Simulation summary

marcasite-type osmium diphosphide
functional: PBEsol
CBM effective mass: 0.74 m_0

LiF (space group Fm-3m)
functional: PBEsol+D3(BJ)
CBM effective mass: 0.89 m_0

GaAl3As4 (space group P-43m), on the lattice of InAl3As4
functional: PBEsol
CBM effective mass: 0.14 m_0

delafossite ScCuO2 (space group R-3m), +3% biaxial strain in the (10-10) plane, other dimensions held
functional: PBEsol
remark: doubtful
CBM effective mass: 0.74 m_0

AlB2P2As (space group I-4m2)
functional: WC
remark: doubtful
CBM effective mass: 0.38 m_0

Al3P2Sb (space group I-4m2), -0.8% biaxial strain in the (001) plane
functional: PBEsol
CBM effective mass: 0.34 m_0

NaInO2 (space group R-3m), -2.25% uniaxial strain along [0001]
functional: PBE+D3(BJ)
CBM effective mass: 0.28 m_0

cubic potassium tantalum oxide, -3.6% biaxial strain in the (001) plane
functional: PBE
CBM effective mass: 0.39 m_0
observed: unstrained KTaO3 (perovskite, Pm-3m): electron mass 0.8 m_e (density-of-states, Seebeck coefficient)

GaBP2 (space group P3m1)
functional: r2SCAN
CBM effective mass: 0.31 m_0

ordered GeS0.5Te0.5 (space group R3m)
functional: rev-vdW-DF2
CBM effective mass: 0.34 m_0

cubic tripotassium antimonide (space group Fm-3m)
functional: WC
CBM effective mass: 0.12 m_0

CsAu3Te2 (space group P-3m1)
functional: MS2
CBM effective mass: 0.31 m_0

rock-salt BaSe (space group Fm-3m)
functional: vdW-DF-C09
CBM effective mass: 0.36 m_0

wurtzite aluminium nitride
functional: mBJ
CBM effective mass: 0.34 m_0

ScGaAlN3 (space group I4mm), +3% shear strain between [110] and [001]
functional: PBEsol
remark: doubtful
CBM effective mass: 0.24 m_0

TiSiC2 (space group P3m1)
functional: TPSS
remark: doubtful
CBM effective mass: 0.27 m_0

rocksalt strontium monotelluride, +1.6% biaxial strain in the (001) plane
functional: LDA (VWN)
remark: doubtful
CBM effective mass: 0.35 m_0

rock-salt NaCl (space group Fm-3m)
functional: WC
CBM effective mass: 0.40 m_0

galena (PbS) (space group Fm-3m)
functional: PBEsol
remark: doubtful: the gap is so narrow that the bands may be inverted
CBM effective mass: 0.11 m_0
observed: electron mass 0.16 m_e (300 K, n-type, 1-17e17 cm-3, apparent Faraday mass assuming spherical energy surfaces, Faraday rotation)

LiInO2 (space group I41/amd), +1% biaxial strain in the (001) plane
functional: PBE
CBM effective mass: 0.30 m_0

zincblende cadmium(II) telluride, -1% biaxial strain in the (110) plane
functional: PBE
CBM effective mass: 0.06 m_0
observed: unstrained CdTe (F-43m): electron mass 0.096 m_e (298 K, density-of-states)

antifluorite disodium telluride
functional: PBE+D3(BJ)
CBM effective mass: 0.22 m_0

NaNCO (space group R3m)
functional: PBE
CBM effective mass: 0.66 m_0

B1 strontium monoselenide, +1.5% uniaxial strain along [001]
functional: MS2
remark: doubtful
CBM effective mass: 0.40 m_0